When PdAu2Ag (P2/m) is calculated with PET-OMAD-S (machine-learned potential), the bulk modulus is 158 GPa. When orthorhombic AuCuSn2 (Pnnm) is calculated with PET-OMat-S (machine-learned potential), the bulk modulus is 75 GPa. We ran PET-OMat-S (machine-learned potential) on cubic CsKB6H6 (F-43m) and found that its bulk modulus is 7 GPa. When rhombohedral MgHgSi2S6 (R3) is calculated with MACE-MPA-0 (machine-learned potential), the bulk modulus is 67 GPa.